{"formula": "Hf3Co2Ni2Si5", "sg": "Pmm2, #25", "xc": "WC", "density of states within about 0.4 eV of the Fermi level [states/eV per atom]": 0.592}
{"formula": "HfPt6Ag", "sg": "Cmmm, #65", "case": "P4/mmm order", "xc": "mBEEF", "density of states within about 0.4 eV of the Fermi level [states/eV per atom]": 0.766}
{"formula": "Si6CSn4Ge", "sg": "P1, #1", "case": "at 6 GPa", "xc": "DFT-PBEsol", "density of states within about 0.4 eV of the Fermi level [states/eV per atom]": 0.109}
{"formula": "TaMoV2GeSi", "sg": "Pm, #6", "case": "on the lattice of ZrTaV2GeSi", "xc": "DFT-PBEsol", "density of states within about 0.4 eV of the Fermi level [states/eV per atom]": 0.716}
{"formula": "Fe5Sn2Si", "sg": "Cmmm", "case": "-1.5% uniaxial strain along [010]", "xc": "DFT-r2SCAN", "remark": "not the ground state; doubtful: it relaxed to a cell whose proportions differ from the given one's by over 8%", "density of states within about 0.4 eV of the Fermi level [states/eV per atom]": 0.662, "spin polarisation near the Fermi level [%]": -30.51, "largest spin moment on one atom [μB]": 2.907, "energy relative to the unstrained cell [meV/atom]": 0.912, "uniaxial stress, positive in tension [GPa]": -1.641}
{"formula": "Ti2FeAuCo2Al2", "sg": "P-4m2", "case": "+1.5% biaxial strain in the (001) plane, other dimensions held", "xc": "DFT-r2SCAN", "density of states within about 0.4 eV of the Fermi level [states/eV per atom]": 0.444, "spin polarisation near the Fermi level [%]": 6.94, "largest spin moment on one atom [μB]": 1.516}
{"formula": "Mn8Co10NiPd", "sg": "I4/mmm", "xc": "DFT-PBEsol", "density of states within about 0.4 eV of the Fermi level [states/eV per atom]": 1.136, "spin polarisation near the Fermi level [%]": 26.26, "largest spin moment on one atom [μB]": 2.704}
{"formula": "NbTe2", "sg": "P6_3/mmc, #194", "case": "+2% biaxial strain in the (0001) plane, other dimensions held", "xc": "vdW-DF2", "density of states within about 0.4 eV of the Fermi level [states/eV per atom]": 0.716}
{"formula": "Ir4Ni", "sg": "C2/m, #12", "case": "at 8 GPa", "xc": "BEEF-vdW", "density of states within about 0.4 eV of the Fermi level [states/eV per atom]": 1.112}
{"formula": "Hf3SnS5Te3", "sg": "P3m1, #156", "xc": "DFT-HSE06", "density of states within about 0.4 eV of the Fermi level [states/eV per atom]": 0.162}
{"formula": "SrAg2AuGa4", "sg": "I4/mmm, #139", "case": "+3.6% uniaxial strain along [001]", "xc": "DFT-r2SCAN", "density of states within about 0.4 eV of the Fermi level [states/eV per atom]": 0.367, "uniaxial stress, positive in tension [GPa]": 1.446}
{"formula": "MnAu5", "sg": "Pmmn, #59", "case": "no spin", "xc": "DFT (LDA)", "density of states within about 0.4 eV of the Fermi level [states/eV per atom]": 1.343}
{"formula": "Sn3CuNi2", "sg": "R-3c", "case": "on the lattice of Sn3CuAg2", "xc": "MS2", "density of states within about 0.4 eV of the Fermi level [states/eV per atom]": 0.617}
{"formula": "TiVPb2S8", "sg": "P-3m1", "xc": "DFT (LDA)", "density of states within about 0.4 eV of the Fermi level [states/eV per atom]": 0.425, "spin polarisation near the Fermi level [%]": 44.20, "largest spin moment on one atom [μB]": 1.133}
{"formula": "Co4RhNiAl6", "sg": "Imm2", "case": "+1% uniaxial strain along [001], other dimensions held", "xc": "HSE12s", "density of states within about 0.4 eV of the Fermi level [states/eV per atom]": 0.286, "spin polarisation near the Fermi level [%]": -21.63, "largest spin moment on one atom [μB]": 1.665}
{"formula": "Pb3RuFe2O9", "sg": "P4/mmm, #123", "xc": "rMS-RPBEl", "remark": "doubtful: the cells may be in different spin or electronic states, so their differences needn't come from the stated change", "density of states within about 0.4 eV of the Fermi level [states/eV per atom]": 0.375, "spin polarisation near the Fermi level [%]": 6.14, "largest spin moment on one atom [μB]": 3.459}